DFT results

## strontium orthogermanate (Sr₂GeO₄) (space group P3̄m1)
DFT-r2SCAN results
magnetic moment per atom: 0.00 μ_B/atom

## Sc₅SiSe₅ (space group C2/m)
r²SCAN with the coupling to phonons results
Sommerfeld constant from r2SCAN with any spin-orbit coupling correction included: 6.97 mJ/(mol K²)

## Y₂MgS₃ (space group P3̄m1)
DFT-r2SCAN results
width of the transparency window above the lowest plasmon: 0.00 eV
hyperbolic bandwidth: 1.22 eV
C* (CIE L*C*h): 20
lightness index L*: 76
redness (a*): -10
b*: 18

## SnV₃O₉ (space group Cc)
r²SCAN+U results
remark: the magnetic order is undecided
magnetic moment per atom: 0.08 μ_B/atom

## Ti2Pd2Au (space group Cmcm)
DFT-r2SCAN results
mass per unit volume: 10.56 g/cc
energy relative to competing phases: 22 meV/atom
atomisation energy per atom: 4.76 eV/atom
electronic density of states at the Fermi level N(E_F): 0.54 per eV per atom

## AgZn₂GaS₄ (space group I4̄2m)
DFT-HSE06 results
calculated bandgap energy: 2.66 eV

## Y3GaO6 (space group Cmc21)
r²SCAN0 results
ε(0): 12.5

## AgGaAl₄S₈ (space group P4̄2m)
DFT-HSE06 results
calculated smallest direct band-gap energy E_g,dir: 3.24 eV

## CuInTeS (space group Cc), temperature: 300
Boltzmann equation in the hybrid HSE06 results
orientationally averaged κ_ph at T = 300 K from the BTE with HSE06 force constants: 5.52 W m-1 K-1
HSE06 Boltzmann-transport lattice thermal conductivity κ_l along the poorest-conducting direction at 300 K: 4.86 W m-1 K-1
lattice thermal conductivity anisotropy ratio κ_max/κ_min at 300 K (BTE, HSE06): 1.30
mode-averaged phonon linewidth normalized by frequency at 300 K with the HSE06 hybrid functional: 2.4 %
ratio of coherences' conductivity κ_C to total lattice thermal conductivity at 300 K (Boltzmann equation, HSE06): 1.40 %

## ScTi₅N₆ (space group C2/m)
DFT-r2SCAN results
rigidity modulus: 196 GPa
Young's modulus: 476 GPa

## ZrGe₂O₆ (space group P4₂/mnm)
r²SCAN+rVV10 results
incompressibility: 238 GPa

## HfTaAlC (space group P63mc), spin-orbit: if heavy
the Boltzmann equation for a metal (on r²SCAN's electron-phonon coupling, with PBEsol's spin-orbit correction) results
resistivity due to electron-phonon scattering at 300 K: 18.56 μΩ cm
minimum over directions of the phonon-limited resistivity ρ at 300 K (r2SCAN, with SOC correction if any): 17.07 μΩ cm
ratio of worst-direction to best-direction resistivity in r2SCAN, after any SOC correction: 1.32
electronic mean free path ℓ at T = 300 K from r²SCAN, with any spin–orbit coupling correction included: 11.1 nm
electron transport relaxation time τ_tr at 300 K (Drude model, r2SCAN, incl. any SOC correction): 17.6 fs
electrical resistivity of a square nanowire 8 nm wide at 300 K (r2SCAN, with any SOC correction): 35.5 μΩ cm